With r²SCAN+rVV10, against HSE06's band edges, we obtain for interstitial hydrogen in SnSrS2 [P21/c] a defect donor level below the conduction band edge of 0.96 eV, an acceptor level of interstitial hydrogen above the valence-band maximum of 1.02 eV and a trap depth of the deepest defect level, relative to the nearest band edge of 0.96 eV.

With r²SCAN, against HSE06's band edges, we obtain for a phosphorus-on-sulfur substitution in AlLuS3 [Pnma] a defect donor level below the conduction band edge of 3.21 eV, an acceptor ionization energy of the dopant of 1.40 eV and a trap depth of the deepest defect level, relative to the nearest band edge of 1.40 eV.

With r²SCAN+rVV10, against HSE06's band edges, we obtain for interstitial hydrogen in BaCsSb [Pnma] a defect donor level below the conduction band edge of 1.04 eV, an acceptor level of interstitial hydrogen above the valence-band maximum of 0.85 eV and a trap depth of the deepest defect level, relative to the nearest band edge of 0.85 eV.

With r²SCAN+rVV10, against HSE06's band edges, we obtain for a lithium-on-beryllium substitution in BeZnSe2 [I-42d] a defect donor level below the conduction band edge of 3.58 eV, an acceptor ionization energy of the dopant of 0.24 eV and a trap depth of the deepest defect level, relative to the nearest band edge of 0.24 eV.

With r²SCAN+rVV10, against HSE06's band edges, we obtain for an antimony-on-tellurium substitution in chalcopyrite AlLiTe2 a defect donor level below the conduction band edge of 2.56 eV, an acceptor ionization energy of the dopant of 1.27 eV and a trap depth of the deepest defect level, relative to the nearest band edge of 1.27 eV.

With r²SCAN+rVV10, against HSE06's band edges, we obtain for a sulfur-on-chlorine substitution in HfCs2Cl6 [Fm-3m] a defect donor level below the conduction band edge of 3.82 eV, an acceptor ionization energy of the dopant of 2.65 eV and a trap depth of the deepest defect level, relative to the nearest band edge of 2.65 eV.

Calculations on interstitial hydrogen in WSeBr [F-43m] with r²SCAN+rVV10, against HSE06's band edges yield a defect donor level below the conduction band edge of 1.13 eV, an acceptor level position above E_v of 0.84 eV and a trap depth of the deepest defect level, relative to the nearest band edge of 0.84 eV.

Calculations on an yttrium-on-thorium substitution in ThO2 [Fm-3m] with r²SCAN, against HSE06's band edges yield a defect donor level below the conduction band edge of 5.30 eV, an acceptor level position above E_v of 0.82 eV and a trap depth of the deepest defect level, relative to the nearest band edge of 0.82 eV.

With r²SCAN, against HSE06's band edges, we obtain for a nitrogen-on-oxygen substitution in V2RhScO8 [C2/m] a defect donor level below the conduction band edge of 2.32 eV, an acceptor level position above E_v of 1.38 eV and a trap depth of the deepest defect level, relative to the nearest band edge of 1.38 eV.

Calculations on a phosphorus-on-sulfur substitution in Be2SiS4 [I-4] with r²SCAN, against HSE06's band edges yield a defect donor level below the conduction band edge of 2.23 eV, an acceptor ionization energy of the dopant of 2.08 eV and a trap depth of the deepest defect level, relative to the nearest band edge of 1.46 eV.

Calculations on interstitial hydrogen in BiSb3Se6 [Pmn21] with r²SCAN+rVV10, against HSE06's band edges yield a defect donor level below the conduction band edge of 0.53 eV, an acceptor level of interstitial hydrogen above the valence-band maximum of 0.78 eV and a trap depth of the deepest defect level, relative to the nearest band edge of 0.53 eV.

Calculations on interstitial hydrogen in half-Heusler MgLiSb with r²SCAN, against HSE06's band edges yield a defect donor level below the conduction band edge of 0.87 eV, an acceptor level position above E_v of 0.80 eV and a trap depth of the deepest defect level, relative to the nearest band edge of 0.80 eV.

Calculations on a phosphorus-on-sulfur substitution in Al2SeS2 [I41md] with r²SCAN+rVV10, against HSE06's band edges yield a defect donor level below the conduction band edge of 2.93 eV, an acceptor ionization energy of the dopant of 1.47 eV and a trap depth of the deepest defect level, relative to the nearest band edge of 1.47 eV.

With r²SCAN, against HSE06's band edges, we obtain for a nitrogen-on-oxygen substitution in GaRbO2 [R-3m] a defect donor level below the conduction band edge of 3.38 eV, an acceptor ionization energy of the dopant of 2.44 eV and a trap depth of the deepest defect level, relative to the nearest band edge of 2.30 eV.

With r²SCAN+rVV10, against HSE06's band edges, we obtain for interstitial hydrogen in CuTe2Br [P21/c] a defect donor level below the conduction band edge of 0.54 eV, an acceptor level of interstitial hydrogen above the valence-band maximum of 0.75 eV and a trap depth of the deepest defect level, relative to the nearest band edge of 0.54 eV.

Calculations on interstitial hydrogen in Au2CuCsS2 [P-31m] with r²SCAN+rVV10, against HSE06's band edges yield a defect donor level below the conduction band edge of 1.64 eV, an acceptor level position above E_v of 1.49 eV and a trap depth of the deepest defect level, relative to the nearest band edge of 1.05 eV.

With r²SCAN+rVV10, against HSE06's band edges, we obtain for interstitial H in CuSe3I [Pmna] a defect donor level below the conduction band edge of 0.81 eV, an acceptor level of interstitial hydrogen above the valence-band maximum of 1.15 eV and a trap depth of the deepest defect level, relative to the nearest band edge of 0.81 eV.

Calculations on interstitial hydrogen in Cd4SiS6 [Cc] with r²SCAN+rVV10, against HSE06's band edges yield a defect donor level below the conduction band edge of 0.07 eV, an acceptor level position above E_v of 2.51 eV and a trap depth of the deepest defect level, relative to the nearest band edge of 0.07 eV.

With r²SCAN, against HSE06's band edges, we obtain for interstitial H in Li3AlP2 [Cmce] a defect donor level below the conduction band edge of 0.72 eV, an acceptor level position above E_v of 1.47 eV and a trap depth of the deepest defect level, relative to the nearest band edge of 0.72 eV.

Calculations on a calcium-on-yttrium substitution in BiYCl6 [Fdd2] with r²SCAN+rVV10, against HSE06's band edges yield a defect donor level below the conduction band edge of 5.14 eV, an acceptor ionization energy of the dopant of 1.25 eV and a trap depth of the deepest defect level, relative to the nearest band edge of 1.25 eV.

With r²SCAN+rVV10, against HSE06's band edges, we obtain for an indium-on-tin substitution in SnThBr6 [P-6] a defect donor level below the conduction band edge of 2.17 eV, an acceptor level position above E_v of 1.35 eV and a trap depth of the deepest defect level, relative to the nearest band edge of 1.35 eV.

Calculations on interstitial hydrogen in RbIF4 [I4/mcm] with r²SCAN+rVV10, against HSE06's band edges yield a defect donor level below the conduction band edge of 2.37 eV, an acceptor level of interstitial hydrogen above the valence-band maximum of 3.60 eV and a trap depth of the deepest defect level, relative to the nearest band edge of 2.17 eV.

Calculations on interstitial hydrogen in BaN6 [P21/m] with r²SCAN, against HSE06's band edges yield a defect donor level below the conduction band edge of 2.94 eV, an acceptor level position above E_v of 4.28 eV and a trap depth of the deepest defect level, relative to the nearest band edge of 2.15 eV.

With r²SCAN, against HSE06's band edges, we obtain for interstitial hydrogen in Ag3PSe4 [Pmn21] a defect donor level below the conduction band edge of 0.60 eV, an acceptor level of interstitial hydrogen above the valence-band maximum of 0.80 eV and a trap depth of the deepest defect level, relative to the nearest band edge of 0.60 eV.

With r²SCAN+rVV10, against HSE06's band edges, we obtain for a vacancy on the sodium sublattice in Ruddlesden–Popper TiYNaO4 [P-421m] a defect donor level below the conduction band edge of 3.26 eV, an acceptor level position above E_v of 1.03 eV and a trap depth of the deepest defect level, relative to the nearest band edge of 1.03 eV.

Calculations on a sodium-on-magnesium substitution in ZnMgSe2 [Pna21] with r²SCAN+rVV10, against HSE06's band edges yield a defect donor level below the conduction band edge of 3.12 eV, an acceptor level position above E_v of 0.73 eV and a trap depth of the deepest defect level, relative to the nearest band edge of 0.73 eV.

Calculations on an arsenic-on-selenium substitution in antifluorite K2Se with r²SCAN+rVV10, against HSE06's band edges yield a defect donor level below the conduction band edge of 2.46 eV, an acceptor level position above E_v of 2.18 eV and a trap depth of the deepest defect level, relative to the nearest band edge of 0.88 eV.

Calculations on interstitial hydrogen in BiMg2Li3Te2 [I-4m2] with r²SCAN, against HSE06's band edges yield a defect donor level below the conduction band edge of 1.59 eV, an acceptor level position above E_v of 0.56 eV and a trap depth of the deepest defect level, relative to the nearest band edge of 0.56 eV.

Calculations on Sb on Te's site in MgZnTe2 [I-42d] with r²SCAN+rVV10, against HSE06's band edges yield a defect donor level below the conduction band edge of 2.79 eV, an acceptor ionization energy of the dopant of 0.97 eV and a trap depth of the deepest defect level, relative to the nearest band edge of 0.97 eV.

Calculations on interstitial hydrogen in AsPSe3 [P21/c] with r²SCAN+rVV10, against HSE06's band edges yield a defect donor level below the conduction band edge of 0.86 eV, an acceptor level of interstitial hydrogen above the valence-band maximum of 1.29 eV and a trap depth of the deepest defect level, relative to the nearest band edge of 0.86 eV.

Calculations on interstitial hydrogen in ZnCdTe2 [I-42d] with r²SCAN, against HSE06's band edges yield a defect donor level below the conduction band edge of 0.72 eV, an acceptor level of interstitial hydrogen above the valence-band maximum of 1.09 eV and a trap depth of the deepest defect level, relative to the nearest band edge of 0.72 eV.

With r²SCAN+rVV10, against HSE06's band edges, we obtain for interstitial hydrogen in CuPbBr3 [Cmcm] a defect donor level below the conduction band edge of 1.31 eV, an acceptor level of interstitial hydrogen above the valence-band maximum of 1.37 eV and a trap depth of the deepest defect level, relative to the nearest band edge of 1.31 eV.